Q: What does PBEsol ΔSCF on r2SCAN+rVV10 geometries give for a Hf atom (in C4H12HfN2; bonded to 2 N, and to 4 O of the surface) of the adsorbed product of the step O-H* + O-Hf(NMe2)3* → (O)2Hf(NMe2)2* + HNMe2 (earlier: Hf(NMe2)4 binds at O-H and loses NMe2 as HNMe2) on hydroxylated (-111) face of monoclinic-phase HfO$_2$ bearing 2.3 terminal and 2.3 bridging OH groups per square nanometer (coverage 0.76 per nm²) (remark: not checked against measurements; the product may have lower forms; less sure for a transition metal in a compound)?
A: The core-level Hf 4f7/2 binding-energy shift (relative to Hf bonded to 4 N in gaseous Hf(NMe2)4) is 0.12 eV.

Q: What does optB88-vdW//rev-vdW-DF2 give for the reaction Ti(cyclo[CCHCHCHCH])* → Ti* + cyclo[CCHCHCHCH]* on Si-terminated C54-TiSi2(111) precovered with 2.2 Ti(Cp) per nm² (1.82 nm² cell) (remark: the same calculation in rev-vdW-DF2 missed its lab check on clean surfaces' barriers; only an estimate, as no saddle converged)?
A: The activation barrier from the adsorbed reactant is 2.02 eV.

Q: What does HSE06 on r2SCAN geometries give for an O atom (bonded to 2 In, 1 Ga and 1 Zn; 3.65 Å from the defect) at interstitial H (charge -1; as a hydroxyl; nearest metals Zn at 2.4 Å, Ga at 2.7 Å, In at 2.8 Å, In at 2.9 Å and Zn at 3.3 Å) in a-InGaZnO$_4$ (remark: such values missed their lab check; a learned potential made the glass; metals trap two of the electrons, and in HSE06 such forms are almost never as stable as charge +1; includes a lasting rearrangement of the glass)?
A: The quadrupole coupling C_Q of ¹⁷O is -2.13 MHz.

Q: What does transition-state theory on r2SCAN+rVV10 give for the reaction butanal → C4H8O* (in which the surface's O-Si bond parts) on amorphous SiO$_2$ with 4.1×10¹⁴ OH/cm² (1.45 nm² cell, gas at 10 Pa) (remark: this method missed its lab check on sticking probabilities; one patch of a glass that a learned potential made; the slab has a lower form; with estimated vibrations)?
A: The log10 of the net rate per site in s⁻¹, ignoring competing reactions (150 °C) is -11.1, the log10 of the net rate per site in s⁻¹, ignoring competing reactions (250 °C) is -9.2, the log10 of the net rate per site in s⁻¹, ignoring competing reactions (350 °C) is -8.0 and the log10 of the net rate per site in s⁻¹, ignoring competing reactions (450 °C) is -7.1.

Q: What does PBE0-D3(BJ)//ωB97X-D3(BJ) give for the OH⁻ + SnF fragmentation channel in DEA to gaseous SnF(OH) (remark: not checked against measurements)?
A: The thermochemical threshold energy at 0 K is 2.42 eV.

Q: What does scalar-relativistic ωB97M-V give for a pair of neutral Na and Re atoms in vacuum (lowest electronic state found, relative to the separate atoms) (remark: not checked against measurements; lacks spin-orbit coupling, which matters here)?
A: The interaction energy (1.5 Å apart) is 13.11 eV, the interaction energy (1.6 Å apart) is 9.315 eV, the interaction energy (1.8 Å apart) is 4.861 eV, the interaction energy (2 Å apart) is 2.414 eV, the interaction energy (2.2 Å apart) is 1.134 eV and the interaction energy (2.4 Å apart) is 0.491 eV.

Q: What does transition-state theory on ωB97M-V//r2SCAN+rVV10 give for methylsilane adsorbed on H/Si$_{0.5}$Ge$_{0.5}$(100)-(2×1) (two H per dimer, one on each atom) (1.22 nm² cell) (remark: not checked against measurements; one random arrangement of the alloy)?
A: The log10 of the rate constant of molecular desorption in s⁻¹ (150 °C) is 12.1, the log10 of the rate constant of molecular desorption in s⁻¹ (250 °C) is 12.7 and the log10 of the rate constant of molecular desorption in s⁻¹ (350 °C) is 13.0.

Q: What does detailed balance with unit sticking on rev-vdW-DF2 give for adsorbed CH$_2$CO on Mo(111) (remark: this method missed its lab check on binding energies)?
A: The log10 of the desorption rate constant in s⁻¹ (200 °C) is -10.3, the log10 of the desorption rate constant in s⁻¹ (300 °C) is -5.5 and the log10 of the desorption rate constant in s⁻¹ (400 °C) is -2.1.